Relaxed structures from a DFT study of an O vacancy near the interface of SiO2 on Si0.75Ge0.25(001) strained to Si

They can include metastable forms and reference structures, such as a clean host or a free molecule. Learned potentials proposed many of the starting structures, and made any amorphous part.

A reaction's end (Ge20H7O68Si113, charge +1), relaxed in r2SCAN:
208
Lattice="10.8886 0 0 0 10.8886 0 0.5327 0.1803 30.2467" pbc="T T T"
O 2.808 8.181 0.1
O 8.306 2.689 0.212
Si 4.45 4.107 0.581
Si 1.651 7.087 0.561
Si 3.936 9.295 0.591
Si 1.294 1.277 0.687
Si 7.242 1.531 0.727
Si 7.457 7.361 0.749
Si 9.139 9.097 0.75
Si 9.416 3.767 0.803
Si 2.834 5.401 1.794
Si 2.833 0.023 1.941
Si 0.103 8.189 1.949
Si 5.579 8.191 1.921
Si 5.69 2.752 2.026
Si 8.321 5.508 1.963
Si 0.039 2.601 2.139
Si 8.284 10.839 2.091
Si 4.205 6.762 3.238
Si 4.216 1.392 3.304
Si 1.511 4.059 3.28
Si 1.478 9.541 3.325
Si 7 4.131 3.387
Si 9.706 6.794 3.364
Si 6.847 9.537 3.4
Si 9.614 1.276 3.502
Si 2.876 8.16 4.642
Si 2.877 2.75 4.691
Ge 0.155 5.398 4.742
Ge 5.533 5.434 4.73
Si 8.3 8.176 4.702
Si 8.316 2.747 4.776
Ge 0.129 10.814 4.822
Ge 5.509 10.903 4.781
Ge 1.524 1.387 6.141
Si 4.191 4.067 6.148
Ge 1.543 6.824 6.124
Ge 6.948 6.827 6.139
Si 4.157 9.49 6.136
Ge 6.935 1.4 6.173
Si 9.672 4.052 6.172
Si 9.616 9.471 6.182
Si 5.553 2.75 7.549
Si 2.876 5.438 7.541
Si 8.312 5.421 7.52
Si 11.011 8.147 7.529
Si 5.549 8.184 7.528
Si 2.848 10.865 7.531
Si 8.3 10.878 7.547
Si 0.133 2.717 7.557
Si 4.19 1.373 8.876
Si 9.645 1.363 8.924
Si 1.52 4.061 8.899
Si 6.956 4.076 8.907
Si 4.211 6.822 8.918
Si 9.658 6.785 8.886
Si 1.482 9.507 8.895
Si 6.923 9.526 8.899
Si 8.303 8.157 10.231
Si 2.889 2.733 10.282
Si 8.307 2.74 10.306
Ge 5.581 5.432 10.307
Ge 11.012 5.398 10.281
Si 2.858 8.195 10.288
Ge 5.531 10.903 10.278
Ge 11.001 10.854 10.311
Ge 1.542 1.366 11.698
Ge 6.896 1.407 11.72
Si 4.226 4.058 11.714
Si 9.666 4.061 11.721
Ge 1.522 6.786 11.692
Ge 6.984 6.831 11.716
Si 9.6 9.466 11.666
Si 4.174 9.564 11.702
Si 10.945 8.099 13.031
Si 5.569 8.24 13.026
Si 8.224 10.815 13.013
Si 11.05 2.717 13.071
Si 2.924 5.429 13.093
Si 8.346 5.432 13.118
Si 5.542 2.77 13.19
Si 2.869 10.903 13.161
Si 9.61 1.284 14.269
Si 1.43 9.427 14.341
Si 1.57 4.054 14.44
Si 4.283 6.888 14.401
Si 6.987 4.131 14.522
Si 9.654 6.801 14.532
Si 6.881 9.531 14.48
Si 4.193 1.41 14.607
Si 10.905 10.753 15.605
Si 8.379 2.647 15.724
Si 2.816 8.155 15.734
Ge 11.101 5.409 15.849
Ge 5.789 5.736 15.874
Si 8.285 8.224 15.855
Si 3.041 2.976 15.988
Ge 5.581 10.912 15.983
O 1.08 0.906 16.301
Si 10.072 3.622 17.012
Si 4.229 4.61 17.124
Si 9.43 9.777 17.137
Si 7.312 1.185 17.21
Si 1.828 6.57 17.152
Si 3.959 9.578 17.171
Si 0.812 2.01 17.453
O 2.32 2.625 17.489
Ge 6.957 7.175 17.564
O 3.048 5.614 17.7
O 8.385 10.925 17.71
H 3.023 10.493 17.886
O 5.062 4.019 18.402
H 9.625 3.991 18.37
O 6.866 2.065 18.526
O 1.12 7.221 18.478
O 10.01 8.998 18.478
Si 5.348 8.522 18.695
O 11.211 1.169 18.763
Si 6.354 3.455 19.178
Si 10.662 7.704 19.206
O 7.573 4.531 19.32
O 9.616 6.463 19.327
Si 8.028 6.089 19.505
O 5.932 9.84 19.521
O 4.859 7.495 19.915
Si 10.947 1.25 20.339
O 9.373 1.092 20.747
O 5.848 3.168 20.677
O 11.106 8.2 20.702
O 0.646 2.648 20.849
Si 5.677 10.4 21.015
O 0.796 10.846 21.026
O 4.75 0.819 21.101
O 7.792 6.433 21.127
O 3.244 2.924 21.285
Si 4.734 2.379 21.52
O 1.621 4.989 21.529
Si 4.62 7.694 21.507
Si 11.082 9.498 21.642
O 7.126 10.742 21.634
Si 1.762 3.368 21.758
O 3.081 7.293 21.837
Si 8.639 0.251 21.917
O 4.925 9.242 21.875
O 9.504 9.735 22.102
Si 2.31 6.052 22.523
O 5.603 6.797 22.452
Si 7.102 6.187 22.584
O 7.055 4.608 22.981
O 5.208 2.601 23.058
O 0.923 9.164 23.055
O 8.699 1.054 23.302
O 1.41 2.909 23.264
O 3.412 5.206 23.341
H 9.474 8.603 23.295
O 1.194 6.607 23.588
Si 6.203 3.557 23.9
H 1.909 3.249 24.015
O 9.756 7.884 23.957
Si 0.605 7.994 24.108
Si 8.295 7.104 24.628
Si 8.039 1.239 24.764
O 7.174 2.606 24.77
O 5.334 4.471 24.914
Si 3.864 5.127 24.883
O 7.112 10.817 25.087
O 2.731 4.175 25.54
O 8.852 5.893 25.549
O 3.91 6.617 25.492
O 7.761 8.322 25.566
O 0.944 8.367 25.61
H 2.483 10.368 25.717
O 9.275 1.403 25.786
O 5.3 8.862 25.949
Si 6.77 9.553 26.06
O 0.731 2.674 26.387
Si 4.399 7.676 26.624
Si 1.888 9.336 26.572
Si 10.114 2.264 26.871
Si 2.015 3.543 26.852
O 9.312 3.669 27.089
Si 8.969 5.258 27.079
O 3.06 8.392 27.199
O 3.11 2.596 27.561
O 5.289 4.122 27.587
O 6.925 10.134 27.569
O 5.247 6.818 27.712
O 0.945 10.017 27.678
O 1.605 4.777 27.797
O 7.538 5.499 27.782
O 10.176 6.061 27.818
O 5.378 1.412 27.915
O 10.281 1.268 28.141
Si 4.58 2.791 28.214
Si 5.983 5.454 28.231
Si 6.164 0.195 28.671
Si 0.541 5.549 28.742
Si 10.962 10.82 28.791
O 9.879 9.791 29.418
O 1.343 6.746 29.471
O 5.114 10.149 29.476
O 7.231 0.9 29.65
H 7.725 7.297 29.555
O 4.462 3.102 29.795
O 10.825 4.48 29.775
O 5.828 5.335 29.843
O 1.003 0.357 30.028
H 2.371 2.43 29.981

A reaction's end (Ge20H7O68Si113, charge +1), relaxed in r2SCAN:
208
Lattice="10.8886 0 0 0 10.8886 0 0.5327 0.1803 30.2467" pbc="T T T"
O 2.796 8.17 0.091
O 8.302 2.681 0.207
Si 1.629 7.082 0.544
Si 4.396 4.088 0.599
Si 3.928 9.285 0.573
Si 1.278 1.264 0.685
Si 7.233 1.526 0.716
Si 7.443 7.355 0.75
Si 9.126 9.086 0.743
Si 9.413 3.763 0.786
Si 2.798 5.396 1.802
Si 2.829 0.015 1.928
Si 0.091 8.183 1.942
Si 5.565 8.185 1.918
Si 5.676 2.743 2.018
Si 8.314 5.5 1.953
Si 10.922 2.603 2.133
Si 8.274 10.834 2.08
Si 4.19 6.755 3.233
Si 4.209 1.382 3.3
Si 1.492 4.056 3.291
Si 1.472 9.536 3.316
Si 6.991 4.124 3.377
Si 9.697 6.786 3.359
Si 6.837 9.532 3.393
Si 9.606 1.272 3.491
Si 2.868 8.156 4.639
Si 2.871 2.744 4.688
Ge 0.141 5.397 4.747
Ge 5.527 5.428 4.723
Si 8.293 8.172 4.695
Si 8.309 2.742 4.768
Ge 0.124 10.812 4.813
Ge 5.503 10.898 4.779
Ge 1.519 1.381 6.138
Si 4.188 4.061 6.144
Ge 1.537 6.821 6.123
Ge 6.943 6.822 6.133
Si 4.153 9.484 6.133
Ge 6.931 1.395 6.17
Si 9.663 4.046 6.171
Si 9.612 9.467 6.175
Si 5.551 2.747 7.548
Si 2.874 5.434 7.538
Si 8.307 5.419 7.519
Si 11.008 8.146 7.527
Si 5.548 8.18 7.524
Si 2.846 10.862 7.528
Si 8.299 10.875 7.542
Si 11.02 2.714 7.553
Si 4.189 1.369 8.875
Si 9.645 1.359 8.921
Si 1.52 4.057 8.897
Si 6.955 4.074 8.906
Si 4.212 6.818 8.915
Si 9.657 6.783 8.884
Si 1.482 9.505 8.894
Si 6.923 9.522 8.896
Si 8.306 8.156 10.231
Si 2.891 2.731 10.282
Si 8.311 2.739 10.304
Ge 5.583 5.431 10.306
Ge 11.014 5.397 10.279
Si 2.862 8.193 10.286
Ge 5.533 10.9 10.278
Ge 11.004 10.853 10.31
Ge 1.544 1.365 11.701
Ge 6.901 1.406 11.717
Si 4.23 4.057 11.715
Si 9.671 4.059 11.722
Ge 1.529 6.783 11.689
Ge 6.989 6.828 11.717
Si 9.606 9.465 11.666
Si 4.178 9.559 11.704
Si 10.957 8.1 13.029
Si 5.574 8.236 13.03
Si 8.234 10.819 13.012
Si 11.057 2.719 13.076
Si 2.931 5.428 13.095
Si 8.354 5.432 13.12
Si 5.551 2.77 13.188
Si 2.876 10.901 13.162
Si 9.618 1.286 14.275
Si 1.439 9.425 14.345
Si 1.581 4.056 14.446
Si 4.29 6.882 14.409
Si 6.998 4.128 14.526
Si 9.671 6.8 14.528
Si 6.89 9.533 14.475
Si 4.203 1.412 14.605
Si 10.919 10.759 15.608
Si 8.391 2.651 15.736
Si 2.825 8.152 15.74
Si 8.309 8.235 15.839
Ge 11.115 5.412 15.857
Ge 5.799 5.727 15.886
Si 3.054 2.974 15.993
Ge 5.592 10.916 15.979
O 1.098 0.908 16.307
Si 10.093 3.62 17.019
Si 4.238 4.605 17.143
Si 9.446 9.784 17.135
Si 7.321 1.183 17.215
Si 1.841 6.572 17.168
Si 3.974 9.58 17.167
Si 0.832 2.005 17.467
O 2.339 2.624 17.495
Ge 6.985 7.184 17.54
O 3.061 5.612 17.716
O 8.397 10.929 17.714
H 3.046 10.491 17.898
O 5.06 4.012 18.444
H 9.65 3.993 18.377
O 6.863 2.058 18.546
O 1.14 7.225 18.492
O 10.026 8.994 18.461
Si 5.399 8.548 18.671
O 0.352 1.169 18.779
Si 6.387 3.469 19.163
Si 10.687 7.725 19.223
O 7.6 4.541 19.309
O 9.638 6.475 19.333
Si 8.056 6.111 19.482
O 5.997 9.883 19.466
O 4.947 7.54 19.919
Si 10.956 1.303 20.355
O 9.364 1.288 20.729
O 5.935 3.235 20.733
O 11.119 8.232 20.704
O 0.706 2.711 20.799
O 4.676 0.894 20.9
Si 5.677 10.509 20.918
O 7.793 6.392 21.12
O 0.718 10.886 21.083
O 3.287 3.075 21.195
Si 4.705 2.404 21.446
O 1.643 5.085 21.531
Si 4.67 7.793 21.496
O 7.047 0.163 21.553
Si 1.791 3.464 21.712
Si 10.938 9.523 21.657
Si 8.613 0.348 21.821
O 3.148 7.362 21.812
O 4.964 9.356 21.818
O 9.336 9.787 21.827
H 6.697 4.118 21.852
Si 2.362 6.142 22.523
O 5.664 6.93 22.477
Si 7.154 6.321 22.609
O 6.885 4.525 22.768
O 5.158 2.524 23.012
O 0.7 9.205 23.099
O 1.493 2.944 23.207
O 8.744 1.037 23.273
O 3.478 5.253 23.306
O 1.328 6.707 23.618
Si 6.118 3.442 23.916
H 1.928 3.326 23.977
O 9.818 7.563 24.118
Si 0.492 7.986 24.14
Si 8.08 1.185 24.728
O 7.183 2.561 24.702
Si 8.403 7.062 24.687
O 5.338 4.437 24.884
Si 3.866 5.142 24.863
O 7.142 10.783 25.063
O 2.728 4.185 25.503
O 3.973 6.601 25.503
O 8.621 5.734 25.606
O 7.768 8.273 25.583
O 0.96 8.416 25.613
O 9.285 1.395 25.769
H 2.534 10.395 25.77
O 5.317 8.862 25.943
Si 6.802 9.521 26.049
O 0.714 2.696 26.374
Si 4.427 7.678 26.633
Si 1.911 9.335 26.573
Si 2.009 3.555 26.825
Si 10.114 2.237 26.877
O 9.273 3.603 27.149
Si 8.908 5.186 27.129
O 3.082 8.375 27.198
O 3.107 2.603 27.525
O 5.269 4.133 27.599
O 6.933 10.14 27.551
O 5.284 6.829 27.724
O 1 9.998 27.724
O 1.613 4.787 27.778
O 10.155 6.018 27.776
O 5.369 1.415 27.913
O 7.542 5.43 27.947
O 10.303 1.227 28.126
Si 4.563 2.79 28.211
Si 5.963 5.452 28.279
Si 6.162 0.188 28.654
Si 0.526 5.543 28.713
Si 10.97 10.784 28.799
O 9.871 9.757 29.406
O 1.315 6.744 29.456
O 5.114 10.136 29.459
O 7.224 0.895 29.64
H 7.702 7.3 29.558
O 4.424 3.091 29.794
O 10.819 4.473 29.755
H 2.332 2.39 29.938
O 5.744 5.348 29.882
O 0.953 0.331 30.078

A reaction's end (Ge20H7O68Si113, charge +1), relaxed in r2SCAN:
208
Lattice="10.8886 0 0 0 10.8886 0 0.5327 0.1803 30.2467" pbc="T T T"
O 2.796 8.177 0.095
O 8.301 2.687 0.214
Si 1.631 7.086 0.548
Si 4.398 4.089 0.619
Si 3.927 9.293 0.577
Si 1.277 1.264 0.691
Si 7.234 1.53 0.726
Si 9.124 9.086 0.745
Si 9.413 3.768 0.791
Si 7.443 7.357 0.753
Si 2.8 5.403 1.809
Si 2.83 0.019 1.935
Si 0.089 8.185 1.945
Si 5.565 8.191 1.918
Si 5.675 2.739 2.03
Si 8.313 5.504 1.956
Si 0.038 2.611 2.135
Si 8.278 10.836 2.083
Si 4.192 6.762 3.235
Si 4.209 1.381 3.309
Si 1.495 4.062 3.294
Si 1.47 9.538 3.318
Si 6.991 4.127 3.379
Si 9.697 6.788 3.361
Si 6.839 9.536 3.394
Si 9.611 1.276 3.49
Si 2.868 8.16 4.64
Si 2.871 2.748 4.69
Ge 0.141 5.4 4.749
Ge 5.527 5.433 4.723
Si 8.293 8.174 4.695
Si 8.311 2.744 4.767
Ge 0.124 10.815 4.814
Ge 5.505 10.898 4.782
Ge 1.519 1.383 6.138
Si 4.189 4.065 6.144
Ge 1.537 6.824 6.123
Ge 6.943 6.824 6.133
Si 4.153 9.486 6.134
Ge 6.933 1.398 6.168
Si 9.663 4.047 6.171
Si 9.612 9.469 6.174
Si 5.553 2.749 7.544
Si 2.874 5.437 7.536
Si 8.307 5.42 7.517
Si 11.007 8.148 7.525
Si 5.548 8.182 7.523
Si 2.846 10.864 7.527
Si 8.299 10.877 7.54
Si 11.019 2.715 7.553
Si 4.191 1.372 8.87
Si 9.645 1.36 8.918
Si 1.52 4.06 8.893
Si 6.955 4.075 8.903
Si 4.211 6.82 8.912
Si 9.657 6.784 8.88
Si 1.483 9.506 8.89
Si 6.923 9.525 8.893
Si 8.304 8.156 10.225
Si 2.892 2.733 10.275
Si 8.31 2.74 10.3
Ge 5.582 5.432 10.3
Ge 11.014 5.398 10.275
Si 2.861 8.195 10.282
Ge 5.533 10.902 10.273
Ge 11.004 10.854 10.304
Ge 1.547 1.365 11.69
Ge 6.901 1.407 11.713
Si 4.229 4.06 11.707
Si 9.671 4.059 11.716
Ge 1.527 6.785 11.685
Ge 6.987 6.828 11.709
Si 9.605 9.464 11.657
Si 4.178 9.562 11.697
Si 10.954 8.101 13.024
Si 5.572 8.236 13.021
Si 8.235 10.816 13.003
Si 11.061 2.716 13.064
Si 2.928 5.428 13.088
Si 8.352 5.432 13.111
Si 5.549 2.775 13.18
Si 2.875 10.903 13.155
Si 9.625 1.282 14.26
Si 1.435 9.428 14.338
Si 1.58 4.052 14.437
Si 4.286 6.885 14.401
Si 6.996 4.131 14.517
Si 9.668 6.796 14.52
Si 6.893 9.528 14.463
Si 4.199 1.418 14.594
Si 10.916 10.757 15.607
Si 8.399 2.649 15.709
Si 2.815 8.152 15.733
Ge 11.11 5.405 15.845
Si 8.307 8.229 15.834
Ge 5.792 5.731 15.874
Si 3.053 2.978 15.988
Ge 5.599 10.923 15.953
O 1.088 0.909 16.308
Si 10.082 3.619 17.014
Si 4.237 4.61 17.137
Si 3.969 9.601 17.133
Si 9.443 9.774 17.133
Si 7.331 1.186 17.185
Si 1.828 6.567 17.159
Si 0.827 2.008 17.468
O 2.333 2.629 17.488
Ge 6.983 7.178 17.537
O 3.054 5.616 17.705
O 8.393 10.922 17.699
H 3.051 10.508 17.879
O 5.061 4.031 18.43
H 9.615 4.002 18.362
O 6.873 2.076 18.488
O 1.11 7.198 18.487
O 10.012 8.983 18.467
Si 5.391 8.566 18.625
O 0.361 1.172 18.785
Si 6.365 3.447 19.175
Si 10.663 7.706 19.227
O 7.568 4.54 19.336
O 9.604 6.468 19.362
Si 8.018 6.101 19.502
O 5.953 9.869 19.49
O 4.878 7.525 19.848
Si 10.974 1.271 20.364
O 9.388 1.246 20.745
O 5.889 3.099 20.671
O 11.121 8.201 20.706
O 0.728 2.668 20.839
Si 5.702 10.456 20.971
O 4.653 0.786 21.079
O 7.72 6.46 21.126
O 0.75 10.845 21.068
O 3.307 3.006 21.299
Si 4.613 7.756 21.405
Si 4.75 2.345 21.513
O 1.669 5.007 21.643
O 7.087 10.984 21.562
Si 10.966 9.493 21.664
Si 1.811 3.373 21.785
O 3.115 7.323 21.792
Si 8.642 0.324 21.853
O 5.083 9.218 21.864
O 9.378 9.768 21.878
O 5.528 6.681 22.411
Si 2.345 6.123 22.572
Si 7.222 6.167 22.641
H 4.838 6.051 22.849
O 7.006 4.595 22.986
O 5.241 2.536 23.051
O 0.764 9.166 23.09
O 8.755 1.025 23.296
O 1.478 2.859 23.273
O 3.601 5.366 23.353
O 1.351 6.687 23.686
Si 6.223 3.486 23.914
H 1.908 3.222 24.054
O 9.84 7.583 24.142
Si 0.512 7.992 24.172
Si 8.41 7.088 24.691
Si 8.086 1.187 24.751
O 7.222 2.562 24.76
O 5.324 4.364 24.938
Si 3.899 5.103 24.955
O 7.139 10.783 25.071
O 2.681 4.192 25.483
O 8.626 5.76 25.613
O 4.002 6.563 25.594
O 7.785 8.291 25.605
O 0.989 8.441 25.633
O 9.3 1.355 25.798
H 2.569 10.412 25.807
O 5.327 8.848 25.958
Si 6.807 9.53 26.063
O 0.713 2.683 26.385
Si 1.935 9.355 26.603
Si 4.448 7.684 26.69
Si 1.996 3.554 26.833
Si 10.11 2.229 26.89
O 9.278 3.605 27.141
Si 8.912 5.19 27.126
O 3.096 8.385 27.23
O 3.117 2.621 27.514
O 5.252 4.173 27.626
O 6.924 10.154 27.563
O 1.014 10.018 27.745
O 1.612 4.79 27.781
O 10.159 6.021 27.778
O 5.311 6.864 27.795
O 5.374 1.441 27.929
O 7.551 5.426 27.957
O 10.31 1.242 28.159
Si 4.563 2.814 28.222
Si 5.981 5.467 28.316
Si 6.156 0.205 28.664
Si 0.525 5.548 28.719
Si 10.969 10.79 28.819
O 9.869 9.753 29.406
O 1.319 6.747 29.458
O 5.102 10.155 29.463
H 7.706 7.303 29.56
O 7.224 0.898 29.651
O 4.408 3.107 29.805
O 10.82 4.476 29.759
H 2.321 2.368 29.919
O 5.776 5.342 29.919
O 0.938 0.32 30.113

A reaction's end (Ge20H7O68Si113, charge +1), relaxed in r2SCAN:
208
Lattice="10.8886 0 0 0 10.8886 0 0.5327 0.1803 30.2467" pbc="T T T"
O 2.81 8.194 0.132
O 8.322 2.709 0.237
Si 4.396 4.115 0.643
Si 1.65 7.104 0.59
Si 3.933 9.312 0.623
Si 1.285 1.275 0.711
Si 7.247 1.564 0.76
Si 9.437 3.777 0.831
Si 7.451 7.373 0.764
Si 9.137 9.098 0.754
Si 2.806 5.418 1.843
Si 5.577 8.201 1.94
Si 2.832 0.037 1.966
Si 8.324 5.521 1.969
Si 0.095 8.203 1.967
Si 5.681 2.768 2.051
Si 8.287 10.85 2.094
Si 0.048 2.61 2.169
Si 4.217 1.401 3.325
Si 1.5 4.071 3.317
Si 4.202 6.775 3.257
Si 1.473 9.553 3.341
Si 7.001 4.148 3.397
Si 9.703 6.804 3.377
Si 6.849 9.55 3.407
Si 9.614 1.279 3.513
Si 2.877 2.76 4.707
Ge 5.534 5.447 4.741
Si 2.872 8.172 4.653
Si 8.298 8.187 4.708
Si 8.314 2.755 4.779
Ge 0.142 5.41 4.762
Ge 0.126 10.823 4.836
Ge 5.51 10.911 4.79
Ge 1.522 1.395 6.148
Ge 1.54 6.834 6.13
Ge 6.947 6.839 6.143
Si 4.157 9.499 6.141
Ge 6.934 1.409 6.176
Si 4.194 4.077 6.154
Si 9.665 4.058 6.18
Si 9.613 9.477 6.187
Si 5.552 2.758 7.549
Si 2.874 5.446 7.54
Si 8.307 5.43 7.521
Si 5.548 8.193 7.527
Si 11.008 8.155 7.53
Si 2.847 10.874 7.531
Si 8.298 10.886 7.545
Si 11.02 2.725 7.557
Si 4.189 1.381 8.872
Si 9.644 1.369 8.917
Si 1.52 4.068 8.893
Si 6.954 4.084 8.901
Si 4.211 6.829 8.91
Si 9.656 6.791 8.881
Si 1.482 9.515 8.889
Si 6.922 9.534 8.894
Si 8.302 8.163 10.221
Si 2.887 2.739 10.273
Si 8.306 2.747 10.292
Ge 5.579 5.438 10.294
Ge 11.01 5.403 10.27
Si 2.857 8.201 10.275
Ge 5.531 10.91 10.269
Ge 11.001 10.861 10.299
Ge 1.539 1.372 11.685
Ge 6.898 1.415 11.702
Si 4.226 4.065 11.699
Si 9.665 4.063 11.705
Ge 1.522 6.79 11.671
Ge 6.984 6.832 11.699
Si 9.602 9.473 11.65
Si 4.172 9.568 11.684
Si 10.949 8.102 13.007
Si 5.566 8.24 12.999
Si 8.231 10.827 12.991
Si 11.046 2.721 13.055
Si 2.918 5.432 13.071
Si 8.345 5.432 13.097
Si 2.867 10.905 13.139
Si 5.545 2.776 13.166
Si 9.612 1.291 14.26
Si 1.429 9.43 14.318
Si 1.564 4.059 14.415
Si 4.274 6.892 14.371
Si 6.884 9.535 14.435
Si 6.99 4.129 14.502
Si 9.662 6.798 14.499
Si 4.193 1.416 14.571
Si 10.911 10.755 15.587
Si 8.38 2.652 15.717
Si 2.814 8.159 15.708
Ge 11.102 5.414 15.829
Ge 5.775 5.732 15.832
Si 8.298 8.235 15.795
Si 3.036 2.973 15.95
Ge 5.585 10.916 15.928
O 1.097 0.888 16.296
Si 10.092 3.615 16.989
Si 4.218 4.604 17.083
Si 1.831 6.575 17.13
Si 3.965 9.599 17.12
Si 9.435 9.769 17.102
Si 7.308 1.163 17.172
Si 0.828 2.003 17.439
O 2.334 2.624 17.458
Ge 6.951 7.189 17.47
O 3.047 5.612 17.669
O 8.382 10.908 17.674
H 3.043 10.511 17.854
O 5.036 3.985 18.356
H 9.682 3.975 18.36
O 10.01 8.979 18.431
O 6.818 2.007 18.494
O 1.135 7.225 18.458
Si 5.375 8.558 18.622
O 0.333 1.192 18.757
Si 6.34 3.422 19.108
O 7.574 4.487 19.154
O 9.622 6.437 19.228
Si 10.665 7.696 19.175
Si 8.043 6.041 19.318
O 5.971 9.859 19.463
O 4.856 7.528 19.826
Si 10.945 1.262 20.338
O 5.874 3.198 20.636
O 9.357 1.213 20.722
O 11.067 8.167 20.677
O 0.695 2.644 20.85
Si 5.669 10.461 20.934
O 4.687 0.849 20.971
O 7.756 6.324 20.963
O 0.724 10.817 20.998
O 3.28 3.013 21.248
Si 4.594 7.747 21.405
Si 4.739 2.392 21.452
O 1.617 5.009 21.593
Si 10.954 9.475 21.618
O 7.061 10.933 21.578
Si 8.617 0.295 21.84
Si 1.789 3.385 21.763
O 3.088 7.305 21.76
O 4.943 9.276 21.796
O 9.371 9.747 21.883
Si 6.968 6.031 22.304
O 5.583 6.802 22.329
Si 2.354 6.089 22.538
O 7.021 4.578 22.945
O 5.232 2.548 22.997
O 0.794 9.182 23.031
O 8.746 1.011 23.278
O 1.49 2.874 23.264
O 3.496 5.255 23.331
O 1.347 6.69 23.646
H 7.73 6.871 23.636
Si 6.193 3.487 23.886
H 1.941 3.263 24.021
Si 0.636 8.042 24.151
O 9.941 7.685 24.29
Si 8.1 1.211 24.735
O 7.211 2.57 24.721
O 5.331 4.379 24.913
Si 3.899 5.125 24.884
Si 8.617 7.213 24.999
O 7.179 10.798 25.11
O 2.725 4.21 25.526
O 4.024 6.59 25.536
O 1.175 8.527 25.573
O 8.703 5.792 25.723
O 9.319 1.41 25.77
O 7.917 8.373 25.837
O 5.416 8.832 25.931
H 2.688 10.528 25.925
Si 6.838 9.589 26.137
O 0.732 2.709 26.391
Si 4.503 7.674 26.645
Si 2.048 9.412 26.629
Si 2.017 3.579 26.845
Si 10.144 2.229 26.89
O 9.31 3.596 27.205
Si 8.945 5.169 27.239
O 3.195 8.416 27.238
O 3.103 2.63 27.562
O 5.261 4.17 27.643
O 6.913 10.203 27.627
O 1.619 4.811 27.798
O 5.362 6.852 27.751
O 1.06 9.985 27.766
O 10.167 6.03 27.881
O 5.357 1.459 27.961
O 7.565 5.393 28.021
O 10.338 1.207 28.129
Si 4.551 2.831 28.253
Si 5.982 5.463 28.331
Si 6.142 0.249 28.722
Si 0.565 5.55 28.777
Si 11.005 10.777 28.821
O 9.899 9.749 29.412
O 1.355 6.758 29.495
O 5.099 10.192 29.517
H 7.706 7.323 29.572
O 7.219 0.948 29.687
O 4.407 3.13 29.835
O 10.881 4.468 29.815
O 5.748 5.377 29.931
H 2.329 2.392 29.954
O 0.96 0.334 30.113
